Simulation summary

- Nb2MoReSe8 (space group Pmm2, #25): rVV10 lattice constant a 3.469 Å, lattice constant b 12.59 Å, lattice constant c 5.953 Å
- Mg3Zn3S2Te4 (space group P1, #1): HSE lattice constant a 4.274 Å, lattice constant b 8.607 Å, lattice constant c 9.520 Å